Relaxed structures from a DFT study of interstitial H near the interface of SiO2 on relaxed Si0.25Ge0.75(001)

They can include metastable forms and reference structures, such as a clean host or a free molecule. Learned potentials proposed many of the starting structures, and made any amorphous part.

A periodic cell (Ge70H5O72Si66, charge -1), relaxed in r2SCAN:
213
Lattice="11.2212 0 0 0 11.2212 0 0.0683 0.5976 30.4881" pbc="T T T"
H 2.681 8.468 0.009
O 10.575 5.622 0.139
O 11.099 0.281 0.432
O 3.588 11.158 0.439
Ge 6.698 1.184 0.525
Ge 1.679 7.433 0.516
O 5.399 9.334 0.485
Si 6.612 6.348 0.609
H 3.039 3.101 0.729
Si 4.091 4.161 0.696
Si 0.936 1.475 0.796
Si 9.62 4.552 0.913
Si 10.056 10.326 0.884
Si 6.004 8.355 1.67
Si 2.766 0.41 1.812
Ge 5.7 2.947 1.947
Ge 2.896 5.834 1.916
Ge 0.1 8.628 2.005
Ge 8.334 0.179 2.07
Ge 11.06 3.073 2.095
Ge 8.259 5.856 2.268
Ge 4.371 7.273 3.241
Ge 4.2 1.601 3.348
Ge 1.603 10.037 3.309
Ge 1.436 4.437 3.367
Ge 9.857 7.255 3.448
Ge 7.015 9.834 3.354
Ge 9.728 1.617 3.503
Ge 7.04 4.252 3.551
Ge 0.048 0.147 4.741
Ge 5.585 0.097 4.73
Si 2.952 8.616 4.716
Si 2.836 3.018 4.752
Ge 0.018 5.788 4.822
Ge 5.572 5.75 4.783
Si 8.482 8.633 4.827
Si 8.434 2.961 4.963
Ge 1.445 1.606 6.132
Ge 1.494 7.238 6.117
Ge 7.066 7.177 6.141
Ge 7.003 1.516 6.192
Si 4.185 4.374 6.174
Si 9.846 4.384 6.22
Si 4.229 9.97 6.168
Si 9.864 9.995 6.173
Ge 2.846 0.162 7.548
Ge 5.639 8.597 7.546
Ge 0.031 2.988 7.572
Ge 5.597 2.981 7.56
Ge 2.833 5.787 7.564
Ge 8.453 5.777 7.588
Ge 0.045 8.611 7.555
Ge 8.471 11.366 7.579
Ge 4.211 1.588 9.009
Ge 9.847 1.586 9.003
Ge 7.05 4.349 8.999
Ge 1.444 4.373 9.001
Ge 4.231 7.205 8.986
Ge 9.841 7.211 9
Ge 1.457 9.985 9.009
Ge 7.061 9.965 8.996
Si 2.851 3.008 10.398
Si 8.475 2.983 10.391
Ge 5.614 5.765 10.39
Ge 11.22 5.752 10.402
Si 2.864 8.597 10.398
Si 8.444 8.602 10.393
Ge 0.028 11.385 10.424
Ge 5.644 11.387 10.403
Si 9.811 9.973 11.748
Ge 1.47 1.624 11.8
Ge 7.088 1.609 11.792
Si 9.827 4.342 11.784
Si 4.216 4.377 11.775
Ge 1.456 7.167 11.759
Ge 7.038 7.195 11.772
Si 4.246 9.975 11.762
Ge 11.188 8.554 13.092
Ge 11.249 3.021 13.222
Ge 5.661 3.063 13.166
Ge 2.829 5.727 13.209
Ge 8.428 5.737 13.15
Ge 5.596 8.585 13.192
Ge 2.913 11.401 13.156
Ge 8.488 11.378 13.19
Ge 1.397 9.972 14.421
Ge 4.346 1.619 14.588
Ge 9.849 1.614 14.639
Ge 9.842 7.101 14.558
Ge 4.146 7.199 14.636
Ge 7.091 9.931 14.586
Ge 1.455 4.353 14.735
Ge 7.004 4.47 14.688
Si 8.518 8.54 15.937
Si 2.67 8.608 15.919
Si 8.434 3.03 15.994
Ge 0.091 11.36 15.96
Ge 5.763 11.375 16.006
Si 2.892 2.886 16.059
Ge 11.248 5.83 16.141
Ge 5.568 5.932 16.147
Ge 3.775 10.381 17.038
Si 2.048 0.872 17.136
Si 10.32 9.524 17.115
Si 7.223 1.558 17.345
Si 0.844 7.848 17.257
Si 4.274 4.314 17.399
Si 7.067 7.4 17.427
Ge 9.908 4.223 17.496
H 10.926 3.182 17.987
O 8.424 0.91 18.3
O 7.742 6.292 18.403
Si 5.565 2.683 18.548
O 3.308 5.093 18.527
O 6.498 8.566 18.457
H 3.971 10.024 18.509
O 9.906 9.95 18.66
O 1.871 0.817 18.8
O 1.042 7.726 18.908
O 4.375 1.633 18.992
Si 8.893 5.525 19.236
Si 9.02 11.091 19.388
Si 2.938 1.604 19.732
O 0.9 5.247 19.681
Si 2.387 4.641 19.784
O 9.955 6.64 19.776
O 2.276 3.057 19.87
O 6.269 3.173 19.926
Si 0.336 6.738 19.979
Si 6.663 9.164 19.955
O 7.724 10.377 20.058
O 9.981 0.63 20.474
O 8.171 4.859 20.536
O 5.221 9.7 20.497
Si 6.736 4.266 21.002
O 7.142 7.996 20.992
O 5.583 5.4 21.058
O 3.206 1.009 21.195
O 2.985 5.133 21.191
O 3.996 7.508 21.281
O 0.674 7.218 21.48
Si 4.236 5.973 21.73
Si 4.436 8.995 21.739
Si 10.578 11.49 21.949
O 3.14 9.83 22.198
O 10.045 9.988 22.188
O 0.969 11.451 22.18
O 6.899 3.492 22.397
Si 2.577 11.347 22.381
Si 6.94 7.976 22.604
O 5.557 8.794 22.921
O 9.959 1.289 23.031
Si 0.523 6.953 23.065
O 6.875 6.465 23.156
O 11.019 5.538 23.347
O 4.232 5.83 23.339
O 8.173 8.633 23.359
Si 9.666 9.164 23.512
O 10.795 8.057 23.745
O 3.119 0.642 23.816
O 1.956 7.027 23.788
Si 6.614 3.044 23.919
O 5.256 2.185 24.037
O 7.789 2.039 24.379
Si 9.4 1.987 24.378
O 9.941 3.486 24.407
Si 3.214 6.324 24.505
Si 10.165 5.048 24.635
Si 7.169 5.921 24.662
O 6.574 4.415 24.798
O 8.773 5.848 24.803
O 9.594 10.092 24.797
Si 4.116 1.388 24.864
O 2.763 5.043 25.358
O 3.943 7.403 25.454
O 3.238 2.488 25.635
O 9.89 1.224 25.718
O 6.529 6.986 25.712
O 11.013 5.291 25.978
Si 10.228 10.893 26.012
O 4.77 11.599 25.961
O 0.614 10.665 26.088
Si 3.247 3.904 26.395
Si 5.202 7.602 26.459
O 5.253 9.175 26.86
O 4.694 4.258 27.006
Si 4.525 10.589 27.225
O 9.584 10.326 27.382
O 2.917 10.404 27.351
Si 1.433 10.999 27.458
O 1.337 1.371 27.636
O 2.234 3.815 27.624
Si 10.74 5.102 27.558
O 5.011 6.741 27.812
O 9.225 5.567 27.891
O 10.941 3.538 27.979
Si 5.229 5.183 28.23
Si 1.153 2.83 28.286
O 0.595 6.047 28.323
O 6.787 4.79 28.388
Si 10.321 9.763 28.714
O 0.647 10.289 28.682
O 5.038 11.178 28.659
O 10.414 8.161 28.809
Si 8.095 5.474 29.054
Si 0.208 7.086 29.515
O 4.392 4.903 29.564
O 7.657 6.912 29.675
H 7.47 2.342 29.782
O 1.422 2.732 29.855
O 9.503 10.342 29.969
O 8.715 4.511 30.226
Si 5.118 11.36 30.303

A periodic cell (Ge70H5O72Si66, charge -1), relaxed in r2SCAN:
213
Lattice="11.2212 0 0 0 11.2212 0 0.0683 0.5976 30.4881" pbc="T T T"
O 10.64 5.539 0.164
O 3.637 11.207 0.168
O 11.158 0.234 0.423
Ge 6.752 1.189 0.534
Ge 1.71 7.417 0.54
O 5.376 9.344 0.478
H 3.564 2.401 0.591
Si 0.86 1.531 0.746
Si 4.849 4.811 0.77
Si 6.683 6.409 0.752
Si 9.647 4.495 0.918
Si 10.114 10.29 0.911
Si 3.072 1.126 1.232
Si 5.862 8.393 1.733
Ge 2.936 5.788 1.905
Ge 5.772 2.961 2.01
Ge 8.371 0.155 2.078
Ge 0.202 8.661 2.077
Ge 11.009 3.007 2.177
Ge 8.332 5.785 2.336
Ge 1.719 10.207 3.248
Ge 4.198 1.588 3.31
Ge 4.276 7.281 3.318
Ge 7.043 9.803 3.35
Ge 1.454 4.386 3.35
Ge 9.897 7.279 3.435
Ge 9.711 1.551 3.597
Ge 7.079 4.228 3.634
Si 2.84 8.651 4.735
Ge 5.553 11.267 4.695
Si 2.831 2.969 4.751
Ge 5.567 5.748 4.804
Ge 0.027 5.769 4.802
Si 8.485 8.595 4.845
Ge 0.049 11.275 4.76
Si 8.444 2.928 5.037
Ge 1.418 1.564 6.131
Ge 1.473 7.213 6.139
Ge 6.963 1.475 6.194
Si 4.165 4.346 6.172
Si 9.871 4.364 6.239
Ge 7.06 7.159 6.162
Si 4.199 9.932 6.167
Si 9.837 9.978 6.202
Ge 2.836 11.364 7.55
Ge 5.569 2.948 7.564
Ge 0.042 2.963 7.589
Ge 2.809 5.752 7.571
Ge 8.455 5.753 7.595
Ge 5.625 8.584 7.554
Ge 11.235 8.578 7.572
Ge 8.431 11.333 7.595
Ge 4.187 1.564 9.022
Ge 9.827 1.564 8.998
Ge 1.437 4.345 9.026
Ge 7.039 4.318 8.992
Ge 4.213 7.178 8.982
Ge 9.822 7.186 9.023
Ge 7.033 9.943 9.021
Ge 1.443 9.959 9.006
Si 2.836 2.98 10.417
Si 8.46 2.958 10.393
Ge 5.599 5.738 10.384
Ge 11.205 5.727 10.416
Si 2.847 8.572 10.398
Si 8.422 8.578 10.408
Ge 5.619 11.367 10.42
Ge 11.231 11.36 10.419
Ge 1.448 1.597 11.805
Ge 7.071 1.588 11.797
Si 9.809 4.318 11.79
Si 4.204 4.355 11.78
Ge 1.439 7.146 11.766
Ge 7.016 7.168 11.776
Si 4.222 9.95 11.769
Si 9.795 9.951 11.752
Ge 11.169 8.534 13.096
Ge 5.647 3.043 13.171
Ge 11.23 2.996 13.226
Ge 2.814 5.706 13.211
Ge 8.41 5.716 13.154
Ge 5.576 8.56 13.196
Ge 2.89 11.375 13.161
Ge 8.471 11.357 13.194
Ge 1.374 9.95 14.427
Ge 4.328 1.596 14.586
Ge 9.828 1.593 14.643
Ge 9.82 7.083 14.561
Ge 4.126 7.177 14.64
Ge 7.073 9.91 14.587
Ge 1.437 4.332 14.734
Ge 6.986 4.452 14.691
Si 8.499 8.524 15.944
Si 2.652 8.589 15.92
Si 8.414 3.013 15.993
Ge 0.07 11.342 15.964
Ge 5.746 11.355 16.008
Si 2.875 2.865 16.055
Ge 11.23 5.812 16.138
Ge 5.553 5.915 16.149
Ge 3.755 10.362 17.039
Si 2.029 0.854 17.132
Si 10.298 9.512 17.127
Si 7.207 1.542 17.345
Si 0.824 7.833 17.252
Si 4.26 4.292 17.392
Si 7.043 7.389 17.432
Ge 9.887 4.207 17.492
H 10.902 3.165 17.988
O 8.416 0.909 18.301
O 7.719 6.281 18.408
Si 5.546 2.661 18.549
O 3.287 5.077 18.509
O 6.472 8.554 18.463
H 3.947 10.006 18.51
O 9.888 9.945 18.674
O 1.85 0.802 18.797
O 1.029 7.707 18.902
O 4.359 1.609 18.997
Si 8.873 5.51 19.23
Si 8.999 11.089 19.395
Si 2.918 1.586 19.729
O 0.875 5.219 19.653
Si 2.366 4.625 19.764
O 9.938 6.624 19.769
O 2.266 3.042 19.866
O 6.252 3.148 19.929
Si 0.32 6.712 19.961
Si 6.635 9.167 19.955
O 7.69 10.385 20.05
O 9.945 0.625 20.498
O 8.153 4.843 20.531
O 5.191 9.698 20.498
Si 6.715 4.254 20.992
O 5.56 5.386 21.033
O 7.129 8.015 21.003
O 3.171 0.99 21.194
O 2.958 5.134 21.166
O 3.983 7.502 21.284
O 0.675 7.178 21.461
Si 4.216 5.961 21.71
Si 4.408 8.993 21.741
Si 10.538 11.484 21.975
O 3.104 9.816 22.2
O 10.01 9.98 22.21
O 0.931 11.446 22.197
O 6.88 3.495 22.397
Si 2.54 11.334 22.382
Si 6.913 7.993 22.612
O 5.528 8.808 22.926
Si 0.484 6.883 23.034
O 9.922 1.282 23.065
O 6.829 6.471 23.131
O 10.95 5.473 23.28
O 4.206 5.794 23.317
O 8.136 8.64 23.395
Si 9.65 9.129 23.522
O 10.75 7.986 23.703
O 3.086 0.635 23.813
O 1.899 6.919 23.796
Si 6.572 3.046 23.912
O 5.221 2.175 24.013
Si 9.38 1.977 24.424
O 7.77 2.086 24.405
O 9.991 3.45 24.517
Si 3.184 6.248 24.492
Si 10.13 5.037 24.609
Si 7.106 5.903 24.629
O 6.468 4.418 24.786
O 8.704 5.774 24.75
O 9.659 10.021 24.831
Si 4.109 1.351 24.853
O 2.803 4.948 25.351
O 3.891 7.346 25.436
O 9.825 1.168 25.75
O 3.247 2.4 25.715
O 6.492 6.973 25.685
O 10.964 5.464 25.919
O 4.816 11.538 25.889
Si 10.245 10.858 26.044
O 0.641 10.718 26.13
Si 3.234 3.837 26.438
Si 5.155 7.562 26.427
O 5.194 9.128 26.822
O 4.658 4.17 27.115
Si 4.564 10.582 27.19
O 9.617 10.264 27.41
O 2.955 10.532 27.408
Si 10.704 5.203 27.492
Si 1.437 11.033 27.52
O 2.177 3.802 27.628
O 1.232 1.386 27.779
O 10.844 3.603 27.774
O 4.985 6.698 27.781
O 9.215 5.699 27.907
Si 5.255 5.162 28.242
Si 1.008 2.903 28.26
O 6.829 4.795 28.318
O 0.596 6.058 28.305
O 5.228 11.127 28.573
O 0.683 10.219 28.699
Si 10.348 9.724 28.755
O 10.406 8.125 28.903
Si 8.089 5.49 29.053
Si 0.24 7.051 29.553
O 4.574 4.977 29.689
O 7.533 6.868 29.746
H 7.548 2.354 29.808
O 1.072 2.991 29.848
O 9.53 10.332 29.997
O 8.722 4.521 30.206
Si 5.205 11.361 30.209
H 2.799 9.01 30.477

A periodic cell (Ge70H5O72Si66, charge -1), relaxed in r2SCAN:
213
Lattice="11.2212 0 0 0 11.2212 0 0.0683 0.5976 30.4881" pbc="T T T"
O 10.558 5.6 0.167
O 5.742 9.377 0.174
O 3.738 11.041 0.366
Ge 6.779 1.238 0.454
Ge 1.712 7.385 0.547
O 0.158 0.235 0.571
Si 0.957 1.634 0.808
Si 4.792 4.841 0.78
Si 6.519 6.579 0.773
Si 9.533 4.597 0.937
Si 10.185 10.382 0.923
H 2.218 1.396 1.526
Si 5.574 8.686 1.721
Ge 5.686 2.904 1.931
Ge 2.922 5.793 1.97
Ge 0.13 8.587 2.019
Si 3.696 10.616 2.012
Ge 8.359 0.168 2.053
Ge 10.934 3.088 2.11
Ge 8.193 5.864 2.335
Ge 4.271 1.414 3.314
Ge 1.447 4.341 3.34
Ge 1.671 9.959 3.313
Ge 4.332 7.241 3.381
Ge 7.033 9.797 3.35
Ge 9.717 1.57 3.542
Ge 9.873 7.227 3.461
Ge 7.026 4.175 3.59
Ge 0.088 0.101 4.718
Si 2.862 2.884 4.693
Ge 0.051 5.732 4.807
Ge 5.571 5.67 4.831
Si 2.92 8.563 4.825
Si 8.494 8.589 4.833
Ge 5.698 11.299 4.798
Si 8.456 2.928 5.007
Ge 1.464 1.548 6.134
Ge 7.073 7.128 6.149
Si 4.175 4.267 6.167
Si 9.876 4.351 6.234
Ge 1.475 7.174 6.175
Si 4.266 9.943 6.188
Si 9.887 9.955 6.168
Ge 7.058 1.485 6.269
Ge 0.056 2.942 7.577
Ge 5.597 2.923 7.591
Ge 2.837 5.703 7.569
Ge 8.469 5.743 7.597
Ge 0.032 8.564 7.583
Ge 5.654 8.552 7.562
Ge 2.868 11.342 7.564
Ge 8.519 11.32 7.614
Ge 4.213 1.542 9.04
Ge 9.879 1.548 9.026
Ge 1.45 4.32 9.024
Ge 7.058 4.313 9.003
Ge 4.236 7.149 8.981
Ge 9.834 7.172 9.027
Ge 1.467 9.941 9.014
Ge 7.077 9.924 9.007
Si 8.483 2.946 10.393
Si 2.855 2.964 10.422
Ge 5.621 5.727 10.398
Ge 11.223 5.711 10.412
Si 2.87 8.548 10.397
Si 8.443 8.566 10.415
Ge 0.05 11.345 10.442
Ge 5.653 11.34 10.416
Ge 1.476 1.586 11.822
Ge 7.091 1.575 11.794
Si 4.22 4.344 11.783
Si 9.825 4.309 11.792
Ge 1.455 7.13 11.763
Ge 7.033 7.163 11.785
Si 4.248 9.931 11.766
Si 9.816 9.94 11.758
Ge 11.188 8.519 13.097
Ge 5.665 3.031 13.167
Ge 11.245 2.989 13.229
Ge 2.828 5.696 13.211
Ge 8.429 5.71 13.156
Ge 5.592 8.553 13.204
Ge 8.489 11.349 13.193
Ge 2.919 11.359 13.163
Ge 1.392 9.939 14.425
Ge 4.346 1.59 14.585
Ge 9.838 1.588 14.642
Ge 9.835 7.078 14.568
Ge 4.133 7.174 14.638
Ge 7.085 9.911 14.589
Ge 1.447 4.331 14.735
Ge 6.998 4.449 14.685
Si 8.509 8.523 15.944
Si 2.663 8.583 15.928
Si 2.886 2.862 16.045
Si 8.424 3.013 15.989
Ge 0.081 11.334 15.953
Ge 5.757 11.355 16.011
Ge 11.245 5.811 16.147
Ge 5.559 5.913 16.138
Ge 3.764 10.362 17.037
Si 2.036 0.853 17.117
Si 10.308 9.511 17.127
Si 7.204 1.554 17.342
Si 0.835 7.834 17.266
Si 4.256 4.302 17.381
Si 7.04 7.392 17.422
Ge 9.895 4.206 17.49
H 10.903 3.163 17.998
O 8.411 0.912 18.291
O 7.713 6.279 18.39
Si 5.542 2.681 18.545
O 3.274 5.096 18.485
O 6.462 8.551 18.456
H 3.949 10.017 18.511
O 9.894 9.954 18.668
O 1.85 0.808 18.779
O 1.033 7.719 18.919
O 4.359 1.621 18.984
Si 8.872 5.518 19.214
Si 8.993 11.092 19.383
Si 2.914 1.601 19.707
Si 2.361 4.64 19.745
O 0.867 5.232 19.656
O 9.929 6.641 19.746
O 2.258 3.058 19.832
O 6.226 3.185 19.929
Si 6.625 9.17 19.946
Si 0.307 6.722 19.968
O 7.688 10.381 20.036
O 9.927 0.64 20.484
O 8.151 4.861 20.518
O 5.186 9.719 20.489
Si 6.704 4.298 20.979
O 5.562 5.447 21.017
O 7.108 8.018 20.999
O 2.967 5.139 21.146
O 3.158 1.014 21.175
O 3.941 7.535 21.242
O 0.625 7.17 21.482
Si 4.203 6.001 21.682
Si 4.384 9.016 21.721
Si 10.515 11.501 21.961
O 3.09 9.85 22.189
O 10 9.992 22.198
O 0.908 11.475 22.171
O 6.867 3.558 22.391
Si 2.515 11.366 22.36
Si 6.889 8.004 22.608
O 5.494 8.804 22.911
O 9.884 1.289 23.05
Si 0.455 6.913 23.064
O 6.833 6.491 23.154
O 4.198 5.863 23.291
O 10.95 5.503 23.373
O 8.104 8.68 23.379
Si 9.617 9.162 23.517
O 10.717 8.021 23.722
O 3.038 0.694 23.787
O 1.885 6.986 23.79
Si 6.536 3.091 23.894
O 5.144 2.283 23.961
Si 9.295 1.987 24.387
O 7.682 2.053 24.357
O 9.844 3.483 24.449
Si 3.176 6.307 24.469
Si 10.084 5.044 24.664
Si 7.102 5.945 24.662
Si 4.073 1.416 24.808
O 6.492 4.444 24.803
O 8.701 5.861 24.821
O 9.601 10.07 24.815
O 2.792 4.988 25.297
O 3.87 7.401 25.425
O 9.753 1.219 25.734
O 3.221 2.433 25.719
O 6.458 7.008 25.707
O 4.825 11.584 25.788
O 10.91 5.305 26.017
Si 10.198 10.913 26.017
O 0.596 10.793 26.061
Si 3.187 3.888 26.405
Si 5.121 7.62 26.433
O 5.173 9.194 26.813
O 4.588 4.233 27.121
Si 4.539 10.665 27.106
O 2.928 10.611 27.277
O 9.608 10.309 27.394
Si 1.414 11.098 27.439
O 2.079 3.879 27.548
Si 10.641 5.196 27.606
O 1.17 1.439 27.735
O 4.911 6.765 27.787
O 9.153 5.737 27.969
O 10.818 3.642 28.083
Si 1.044 2.93 28.32
O 6.746 4.869 28.335
Si 5.171 5.228 28.254
O 0.533 6.141 28.315
O 5.133 11.314 28.472
O 0.714 10.244 28.622
Si 10.367 9.811 28.739
O 10.364 8.223 28.975
Si 7.988 5.574 29.093
Si 0.185 7.112 29.576
O 4.477 5.029 29.695
H 7.654 2.417 29.788
O 7.418 6.945 29.779
O 1.425 2.905 29.873
O 9.627 10.539 29.962
Si 5.269 11.408 30.11
O 8.607 4.6 30.246
H 2.768 9.011 30.478

A periodic cell (Ge70H5O72Si66, charge -1), relaxed in r2SCAN:
213
Lattice="11.2212 0 0 0 11.2212 0 0.0683 0.5976 30.4881" pbc="T T T"
O 10.277 5.914 0.123
O 11.093 0.289 0.414
Ge 6.682 1.15 0.526
Ge 1.641 7.39 0.494
O 5.405 9.267 0.464
O 3.588 11.079 0.465
Si 9.801 4.369 0.578
Si 4.811 4.818 0.715
Si 6.715 6.353 0.747
Si 0.939 1.468 0.831
Si 10.077 10.313 0.878
Si 5.893 8.329 1.728
Si 2.745 0.352 1.816
Ge 5.666 2.918 1.933
Ge 2.899 5.78 1.879
Ge 0.095 8.592 2.01
Ge 8.339 0.153 2.063
Ge 11.062 3.044 2.17
Ge 8.419 5.572 2.209
Ge 4.166 1.579 3.327
Ge 4.292 7.24 3.288
Ge 7.04 9.784 3.344
Ge 1.577 10.001 3.331
Ge 1.481 4.373 3.379
Ge 9.819 7.181 3.397
Ge 9.724 1.57 3.539
Ge 7.037 4.185 3.564
Ge 5.58 11.281 4.696
Ge 0.03 0.097 4.767
Si 2.854 2.98 4.785
Ge 5.577 5.713 4.779
Ge 0.026 5.761 4.786
Si 2.913 8.597 4.758
Si 8.486 8.562 4.821
Si 8.425 2.914 4.99
Ge 1.436 1.569 6.141
Ge 7.057 7.139 6.144
Ge 1.467 7.196 6.133
Ge 6.993 1.463 6.198
Si 4.197 4.338 6.195
Si 9.857 4.351 6.207
Si 4.227 9.949 6.169
Si 9.851 9.936 6.183
Ge 5.634 8.568 7.546
Ge 5.598 2.935 7.574
Ge 0.027 2.958 7.577
Ge 2.823 5.748 7.57
Ge 8.456 5.739 7.582
Ge 0.028 8.565 7.576
Ge 8.46 11.314 7.585
Ge 2.842 11.356 7.557
Ge 4.2 1.558 9.023
Ge 9.836 1.551 8.999
Ge 1.435 4.34 9.012
Ge 7.054 4.312 9
Ge 4.22 7.176 8.984
Ge 9.826 7.171 9.016
Ge 7.049 9.93 9.008
Ge 1.449 9.952 9.012
Si 8.472 2.949 10.397
Si 2.841 2.979 10.409
Ge 5.608 5.734 10.385
Ge 11.211 5.718 10.414
Si 2.855 8.567 10.402
Si 8.431 8.569 10.404
Ge 5.634 11.357 10.413
Ge 11.24 11.355 10.424
Ge 1.457 1.596 11.806
Ge 7.078 1.582 11.799
Si 9.818 4.311 11.792
Si 4.208 4.352 11.778
Ge 1.444 7.14 11.766
Ge 7.024 7.165 11.778
Si 4.234 9.947 11.768
Si 9.801 9.945 11.753
Ge 11.177 8.53 13.099
Ge 5.653 3.041 13.171
Ge 11.239 2.993 13.23
Ge 2.82 5.703 13.214
Ge 8.418 5.711 13.154
Ge 5.585 8.559 13.199
Ge 2.902 11.375 13.161
Ge 8.479 11.352 13.197
Ge 1.385 9.951 14.428
Ge 4.333 1.598 14.59
Ge 9.835 1.591 14.647
Ge 9.828 7.078 14.564
Ge 4.132 7.179 14.642
Ge 7.078 9.909 14.592
Ge 1.443 4.331 14.739
Ge 6.991 4.453 14.694
Si 8.505 8.519 15.945
Si 2.659 8.59 15.925
Si 8.422 3.015 15.997
Ge 0.081 11.341 15.966
Ge 5.751 11.358 16.012
Si 2.881 2.867 16.061
Ge 11.237 5.81 16.146
Ge 5.557 5.919 16.153
Ge 3.763 10.363 17.047
Si 2.037 0.857 17.142
Si 10.307 9.507 17.12
Si 7.208 1.549 17.348
Si 0.832 7.832 17.261
Si 4.258 4.303 17.399
Si 7.052 7.387 17.441
Ge 9.895 4.205 17.502
H 10.912 3.164 17.995
O 8.419 0.902 18.289
O 7.72 6.267 18.407
O 3.287 5.09 18.517
O 6.494 8.552 18.478
H 3.961 10.006 18.517
Si 5.551 2.678 18.556
O 9.893 9.937 18.664
O 1.861 0.812 18.806
O 1.031 7.717 18.912
O 4.366 1.625 19.001
Si 8.878 5.51 19.239
Si 9.014 11.089 19.384
Si 2.926 1.604 19.737
O 0.885 5.242 19.692
Si 2.375 4.643 19.782
O 9.937 6.634 19.764
O 2.268 3.059 19.868
O 6.247 3.183 19.931
Si 0.316 6.733 19.982
Si 6.659 9.168 19.97
O 7.712 10.388 20.057
O 9.98 0.637 20.458
O 8.163 4.85 20.545
O 5.214 9.703 20.508
Si 6.719 4.273 21.009
O 7.15 8.017 21.021
O 5.579 5.42 21.065
O 3.186 1.017 21.204
O 2.982 5.139 21.183
O 3.983 7.519 21.294
O 0.636 7.222 21.482
Si 4.226 5.982 21.735
Si 4.425 9.005 21.752
Si 10.559 11.514 21.945
O 3.131 9.844 22.21
O 9.994 10.027 22.198
O 0.949 11.451 22.189
O 6.868 3.501 22.405
Si 2.558 11.357 22.392
Si 6.934 7.999 22.631
O 5.543 8.807 22.936
O 9.948 1.342 23.003
Si 0.503 6.989 23.074
O 6.871 6.484 23.173
O 4.209 5.83 23.345
O 11.016 5.58 23.405
O 8.149 8.67 23.407
Si 9.645 9.206 23.533
O 10.782 8.104 23.744
O 3.097 0.664 23.824
O 1.949 7.079 23.765
Si 6.596 3.059 23.931
O 5.227 2.221 24.064
O 7.766 2.036 24.37
Si 9.38 2.032 24.351
O 9.871 3.545 24.372
Si 3.191 6.363 24.495
Si 10.144 5.086 24.679
Si 7.163 5.943 24.683
O 6.585 4.43 24.811
O 8.764 5.91 24.848
O 9.611 10.142 24.814
Si 4.072 1.431 24.876
O 2.714 5.107 25.375
O 3.928 7.46 25.415
O 3.172 2.543 25.61
O 9.913 1.296 25.687
O 6.502 7.003 25.724
O 10.972 5.27 26.039
Si 10.243 10.972 26.012
O 4.718 11.657 25.991
O 0.626 10.74 26.108
Si 3.185 3.947 26.392
Si 5.173 7.642 26.436
O 5.266 9.213 26.828
O 4.635 4.279 27.005
Si 4.514 10.603 27.226
O 2.916 10.361 27.359
O 9.585 10.453 27.392
Si 1.46 11.021 27.481
Si 10.715 5.04 27.624
O 1.465 1.387 27.699
O 2.223 3.864 27.659
O 4.923 6.783 27.782
O 10.958 3.451 27.931
O 9.215 5.548 27.969
O 6.764 4.85 28.21
Si 5.2 5.229 28.183
Si 1.19 2.837 28.338
O 0.554 5.994 28.404
O 10.45 8.21 28.629
Si 10.329 9.809 28.681
O 0.65 10.343 28.703
O 5.032 11.164 28.669
Si 7.997 5.476 29.04
Si 0.112 7.126 29.487
O 4.53 4.985 29.633
O 7.446 6.89 29.681
H 7.448 2.28 29.768
O 1.49 2.76 29.914
O 9.518 10.293 29.981
H 10.736 4.286 30.066
O 8.438 4.524 30.267
Si 5.115 11.314 30.313
H 2.74 9.003 30.481
